Calculated properties

the gas-phase dissociative ionization e⁻ + GaMe(NCO) → GaMe⁺ + NCO + 2 e⁻ was studied in r²SCAN-D4//ωB97X-D3(BJ) (remark: not checked against measurements), where its minimum energy thermochemically required for the reaction at 0 K equals 10.74 eV.